DFT-PBEsol predicts that Ta₂WN₃ [R32, no. 155] has a K_0 of 379 GPa.